DFT results

## gas-phase reaction SiCl3CH3 → SiCl2CH2 + HCl
CCSD(T)//PBE0-D3(BJ) results
298 K enthalpy of reaction: 338.2 kJ mol⁻¹